* Ti3V3MoCo [R-3]: HSE06 volume 14.3 A^3/atom
* GaAl₅P₄As₂ [Cm], (001) in-plane biaxial strain of +1%: r²SCAN+rVV10 orientationally averaged effective hole mass (harmonic average) 0.367 m₀